First-principles data

BaCdSiSe₄ (space group Ama2, no. 40); r²SCAN+rVV10 shifted to the HSE06 gap; E_onset (direct absorption, α = 1/μm): 3.53 eV; calculated absorption threshold measured from the band-gap energy: 0.49 eV; E_onset (direct absorption, α = 10/μm): 3.87 eV; optical absorption coefficient for vertical transitions at a wavelength of 589 nm: 0.00 per μm; ideal solar cell efficiency for a 0.5 μm thick absorber with direct absorption only: 1.3 %
Hf-Rh-Ir-Pt compound HfRhIrPt (space group Pmmm, no. 47); r²SCAN; mean imaginary part of the interband dielectric function from 800 to 2500 nm: 28